DFT results

Q: What does HSE06 at r²SCAN's lattice give for the complex formed by Ga-site Si and a Ga-site vacancy in beta-Ga2O3 (space group C2/m) (charge -2, at a 4-fold site of Ga, Ci but nearly C2h symmetry, atom: the defect's Si, with 6 O as neighbours)?
A: The single-atom (Einstein) wavenumber (stiffest axis, with all other atoms held) is 631 cm-1.

Task: estimate the RPBE result for O on N's site next to Si on B's site in h-BN (space group P63/mmc) (at the measured lattice, charge -2, C1 symmetry, atom: the defect's O, with 2 B as neighbours).
Answer: single-atom (Einstein) wavenumber (stiffest axis, with all other atoms held) 847 cm-1

Q: What does r2SCAN give for the complex formed by Se-site N and a Se-site vacancy in 2H-Se2W (2H polytype, at the measured lattice, charge 0, C1 but nearly C3v symmetry, atom: the defect's N, with 3 W as neighbours)?
A: The single-atom (Einstein) wavenumber (stiffest axis, with all other atoms held) is 690 cm-1, the single-atom (Einstein) wavenumber (middle axis, with all other atoms held) is 686 cm-1 and the single-atom (Einstein) wavenumber (softest axis, with all other atoms held) is 417 cm-1.

Q: What does r2SCAN give for the complex formed by O-site N and O-site N in ordered Hf0.5Zr0.5O2 (space group Pc) (polar orthorhombic phase, Hf and Zr in alternate (001) planes, charge +3, at a 3-fold site of O and a 4-fold site of O, C1 symmetry, atom: one of the defect's two N, with 1 N, 2 Hf and 1 Zr as neighbours)?
A: The single-atom (Einstein) wavenumber (stiffest axis, with all other atoms held) is 1402 cm-1, the single-atom (Einstein) wavenumber (middle axis, with all other atoms held) is 321 cm-1 and the single-atom (Einstein) wavenumber (softest axis, with all other atoms held) is 270 cm-1.

Task: estimate the r2SCAN result for B on Si's site next to O on C's site in 3C-SiC (space group F-43m) (3C polytype, charge +1, C3v symmetry, atom: the defect's B, with 3 C as neighbours).
Answer: single-atom (Einstein) wavenumber (stiffest axis, with all other atoms held) 753 cm-1, single-atom (Einstein) wavenumber (middle axis, with all other atoms held) 752 cm-1 and single-atom (Einstein) wavenumber (softest axis, with all other atoms held) 620 cm-1

Q: What does PBEsol at r²SCAN's lattice give for the complex formed by Al-site Si and Al-site Zr in alpha-Al2O3 (charge 0, C3 symmetry, atom: the defect's Si, with 3 O as neighbours)?
A: The single-atom (Einstein) wavenumber (stiffest axis, with all other atoms held) is 522 cm-1.

Task: estimate the r2SCAN result for the complex formed by Y-site Al and Y-site Zr in cubic O3Y2 (space group Ia-3) (charge +2, C1 symmetry, atom: the defect's Al, with 4 O as neighbours).
Answer: single-atom (Einstein) wavenumber (stiffest axis, with all other atoms held) 432 cm-1, single-atom (Einstein) wavenumber (middle axis, with all other atoms held) 413 cm-1 and single-atom (Einstein) wavenumber (softest axis, with all other atoms held) 405 cm-1